Computed values

At the r²SCAN level, an Ir atom occupying a Cd lattice site (Ir_Cd) in stannite-type Cu2CdSnTe4 (substitution level 1/4) shows a cell parameter a of 6.234 Å, a lattice parameter c of 12.23 Å, a mean dopant-site bond length (CN = 4) of 2.549 Å and a relative change in volume per atom of -1.829 %. At the r²SCAN level, O substituting for C in AlNbCN in P3m1 (1 in 9) shows a cell parameter a of 3.228 Å, a lattice parameter c of 5.506 Å, a mean dopant-site bond length (CN = 4) of 2.047 Å and a relative change in volume per atom of -0.997 %. At the HSE06 level, a Sr atom occupying a Ba lattice site (Sr_Ba) in Ba2H3I in P-3m1, no. 164 (dopant: Sr, 5.56%) shows a cell parameter a of 4.485 Å, a lattice parameter c of 8.073 Å, a mean dopant-site bond length (CN = 4) of 2.474 Å and a relative change in volume per atom of -0.850 %. At the r²SCAN level, an Al atom occupying an Ir lattice site (Al_Ir) (13-fold site) in Ir3Si in I4/mcm, no. 140 (substitution level 1/24) shows a cell parameter a of 5.255 Å, a lattice parameter c of 7.986 Å, a mean dopant-site bond length (CN = 13) of 2.722 Å and a relative change in volume per atom of -0.057 %. According to r²SCAN, B substituting for C (site 4 of 5) in NbWSi3C5 in P3m1 (1 in 20) has a cell parameter a of 3.143 Å, a lattice parameter c of 13.57 Å, a mean dopant-site bond length (CN = 4) of 2.105 Å and a relative change in volume per atom of 0.355 %. At the r²SCAN level, ScSe in P-6m2, no. 187 shows a cell parameter a of 3.666 Å, a lattice parameter c of 3.546 Å, a density ρ of 4.985 g/cm³, a nearest-neighbor distance averaged over all atoms of 2.761 Å and a min. internuclear distance of 2.761 Å. According to r²SCAN, ordered Sn0.4Ge0.6Se0.2Te0.8 in Imm2, no. 44 has a cell parameter a of 4.220 Å, a unit-cell parameter b of 6.092 Å, a lattice parameter c of 22.69 Å, a density ρ of 5.948 g/cm³, a nearest-neighbor distance averaged over all atoms of 2.843 Å and a min. internuclear distance of 2.662 Å. According to r²SCAN, a Mn atom occupying a vanadium lattice site (Mn_V) (site 4 of 5) in V12AuSi3 in Pmmm, no. 47 (substitution level 1/24) has a cell parameter a of 4.707 Å, a unit-cell parameter b of 4.708 Å, a lattice parameter c of 9.411 Å, a mean dopant-site bond length (CN = 14) of 2.717 Å and a relative change in volume per atom of -0.832 %. At the r²SCAN level, Y2RhSi2 in C2/m, no. 12 shows a cell parameter a of 10.57 Å, a unit-cell parameter b of 4.209 Å and a lattice parameter c of 10.07 Å. At the r²SCAN level, a vanadium atom occupying a Pt lattice site in fluorite-type PtAl2 (substitution level 1/8) shows a cell parameter a of 5.943 Å, a mean dopant-site bond length (CN = 8) of 2.711 Å and a relative change in volume per atom of 1.998 %. According to r²SCAN, a Pb atom occupying a Sn lattice site (Pb_Sn) in CaSnO3 in R-3, no. 148 (substitution level 1/8) has a cell parameter a of 5.528 Å, a lattice parameter c of 15.30 Å, a mean dopant-site bond length (CN = 6) of 2.187 Å and a relative change in volume per atom of 0.985 %. At the r²SCAN level, a W atom occupying a Nb lattice site (W_Nb) in HfNbMn2 in P4/mmm, no. 123 (substitution level 1/8) shows a cell parameter a of 3.087 Å, a lattice parameter c of 6.205 Å, a mean dopant-site bond length (CN = 8) of 2.606 Å and a relative change in volume per atom of -0.673 %.